{"formula": "V2O5", "sg": "No. 12", "case": "two-dimensional (2D) nanosheet, 2L", "xc": "PET-MAD-S 1.6+D3(BJ) (machine-learned potential)", "cleavage energy [J/m²]": 0.4}
{"formula": "HfSnPtSe6", "sg": "R3", "case": "sheet, 3 layers", "xc": "rVV10", "cleavage energy [J/m²]": 0.4}
{"formula": "MnS6F2", "sg": "No. 12", "case": "two-dimensional (2D) nanosheet, 2L", "xc": "HSE06+D3", "remark": "not the ground state", "cleavage energy [J/m²]": 0.3}
{"formula": "InGaTe2", "sg": "P3m1", "case": "sheet, 2 layers", "xc": "HSE06+D3", "cleavage energy [J/m²]": 0.2}
{"formula": "PdGeSe4", "sg": "No. 10", "case": "two-dimensional (2D) nanosheet, number of layers: 1", "xc": "r2SCAN+D3(BJ)", "cleavage energy [J/m²]": 0.3}
{"formula": "BSe", "sg": "R3m", "case": "sheet, 1 layer", "xc": "rVV10", "cleavage energy [J/m²]": 0.4}
{"formula": "TiGeTe6", "sg": "No. 12", "case": "two-dimensional (2D) nanosheet, 2L", "xc": "r2SCAN+D3(BJ)", "cleavage energy [J/m²]": 0.4}
{"formula": "LiTlCl4", "sg": "C2/m", "case": "sheet, 1 layer", "xc": "r2SCAN+D4", "cleavage energy [J/m²]": 0.1}
{"formula": "BiSbTe3", "sg": "No. 160", "case": "two-dimensional (2D) nanosheet, 2L", "xc": "PET-OMat-S+D3(BJ) (machine-learned potential)", "cleavage energy [J/m²]": 0.4}
{"formula": "Bi5SbSe3Te6", "sg": "No. 8", "case": "two-dimensional (2D) nanosheet, 2L", "xc": "rVV10", "cleavage energy [J/m²]": 0.4}
{"formula": "Mg2MnI6", "sg": "No. 162", "case": "two-dimensional (2D) nanosheet, number of layers: 1", "xc": "SCAN+rVV10", "cleavage energy [J/m²]": 0.2}
{"formula": "Hf2Zr2S7Se", "sg": "No. 8", "case": "two-dimensional (2D) nanosheet, 2L", "xc": "PET-OMAD-S+D3(BJ) (machine-learned potential)", "cleavage energy [J/m²]": 0.7}